Calculated properties

At the a fit to the RPA's screening (on r²SCAN's bands) level, β-O<sub>4</sub>SiSr<sub>2</sub> shows an inverse screening length of 1.42 Å⁻¹. According to r²SCAN, PrPtSi (I4<sub>1</sub>md, #109) has a compression modulus of 121 GPa. At the RPBE level, a (114)-oriented Pt<sub>12</sub>Sn<sub>3</sub>Ta surface (P4/mmm, #123) shows a C adsorption energy (RPBE) of 2.51 eV, an O adsorption energy (RPBE) of -0.32 eV and a carbon adsorption energy minus oxygen adsorption energy calculated with the RPBE functional of 2.828 eV. At the r²SCAN level, CuO<sub>4</sub>Sr<sub>2</sub> (I4/mmm, #139) shows a theoretical bandgap energy of 0.0 eV.